Calculated properties

When Fe4 Sc1 Y1 in F-43m is calculated with PBEsol, the density of states within about 0.2 eV of the Fermi level is 0.812 states/eV per atom, the spin polarisation near the Fermi level is 11.92 % and the largest spin moment on one atom is 1.640 μB.